| compound | space group | method | atomic volume [Å³/atom] |
|---|---|---|---|
| RbRhS2 | R-3m, no. 166 | SevenNet-0 (machine-learned potential) | 22.0 |